First-principles data

Within r2SCAN+rVV10//rev-vdW-DF2, CO adsorbed on the mixed aluminum/iridium-terminated (110) face of IrAl already covered with 6.8 Al(CH₃) species per square nanometer (periodic surface cell of 1.02 square nanometres) (remark: the same calculation in rev-vdW-DF2 missed its lab check on clean surfaces) is found to have a surface binding energy of the adsorbate, Eb (negative if bound) of -0.64 eV and a ΔΔE_ads vs. clean surface (positive = weaker binding) of 1.78 eV.

Within RPBE on rescaled rev-vdW-DF2 geometries, subsurface interstitial O under the Ru(10-11) surface (the most weakly bound atom of an adsorbed layer of 10.6 O atoms/nm² (7 per cell), with the others left on the surface, most stable site 2.15 to 4.3 Å deep) (remark: the same calculation in rev-vdW-DF2 missed its lab check on pure metals) is found to have an energy relative to adsorbed O of 2.75 eV.

Within HISS, a regular Ge-Ge bond with added H and F near the interface of GeO2 on Ge(001) (depth in Ge = 1.1 Å, relative to interface 1) (remark: one site in one model; not checked against measurements) is found to have an E_bind (free H and F atom reference, >0 = bound), q = 0 in both initial and final states of 5.92 eV, a binding energy (positive if bound) relative to a free H atom and a free F atom (Fermi level at the VBM of Ge) of 5.92 eV, a binding energy (positive if bound) relative to a free H atom and a free F atom (Fermi level at mid-gap of Ge) of 5.92 eV and a binding energy (positive if bound) relative to a free H atom and a free F atom (Fermi level at the CBM of Ge) of 5.92 eV.

Within LC-ωPBE-D3(BJ)/SMD//B3LYP-D4, the aqueous cleavage of the Si-O bond of Si(OH)3-OB(OH)2 (a cluster model of borosilicate glass) by H3PO4 with H3O⁺ (3 further explicit waters, etchant at 1 mol/L, its parts already together, associative path) (remark: this method missed its lab check) is found to have a ΔGPC relative to isolated reactants (T = 25 °C) of 24.6 kJ mol⁻¹.